Computed values

Q: What does r2SCAN+rVV10//rev-vdW-DF2 give for CHCHCCH(O)CH2CH2CC* on Ir(100) (remark: the same calculation in rev-vdW-DF2 missed its lab check)?
A: The energy of formation from CH4(g), H2O(g) and H2(g) is 6.64 eV.